DFT results

formula & case & functional & remark & core-level Ti 2p3/2 binding energy (from the vacuum level of the adsorbate-free surface, calibrated to one measured line) [eV] \\
\hline
hydroxylated anatase TiO2(001), with 4.7 terminal OH per nm² & Ti atom (in HI2OTi; bonded to O and 2 I, and to 2 O of the surface) of the adsorbed product of the step O-TiI3* + H2O → O-TiI2(OH)* + HI (earlier: TiI4 binds at O-H and loses I as HI), coverage 0.78 per nm² & PBEsol ΔSCF on r2SCAN+rVV10 geometries & its lab check passed, but had no case like this; the real surface's full reconstruction is left out; its calibration, in a metal, may not carry over; the product may have lower forms; less sure for a transition metal in a compound & 462.29 \\